Simulation summary

| formula | space group | system | method | VBM depth below vacuum [eV] |
|---|---|---|---|---|
| BiRhBr6 | - | sheet | r²SCAN | 6.68 |
| trigonal BaGaSnH (11-20) surface | P3m1 | 11.3 Å slab | r2SCAN+SOC | 3.81 |
| orthorhombic LiSrAs (010) surface | Pnma | 6.7 Å slab | PBEsol+D3 | 2.99 |
| rhombohedral Mg2Cd3S4Se (11-20) surface | R3m | 4.1 Å slab | HSE06 | 6.61 |
| SrTcO3 | - | (110)-oriented film, film thickness ~10 Å, plane indexed on the ordered lattice, Se replacing the outermost O atoms | TASK | 4.45 |
| Cs2GeBr6 | Fm-3m | (110) surface, 3.8 Å film | r²SCAN | 6.51 |
| tetragonal In2GaP2As (100) surface | I-4m2 | 6.1 Å slab | LDA | 5.16 |
| rhombohedral Sr2CuO2Br (11-20) surface | R-3m | 8.0 Å slab | PBEsol+U+D3 | 3.37 |